DFT results

## rhombohedral Li$_{3}$PbBi$_{3}$Te$_{7}$ [R3], temperature: 600, bands: hse06, carriers: electrons, doping: 19
derived from strained cells' stresses (r2SCAN) results
speed of longitudinal sound: 2.7 km/s

## rhombohedral Li$_{3}$PbSb$_{3}$Te$_{7}$ [R3], temperature: 600, bands: hse06, carriers: electrons, doping: 19
derived from strained cells' stresses (r2SCAN) results
speed of longitudinal sound: 2.7 km/s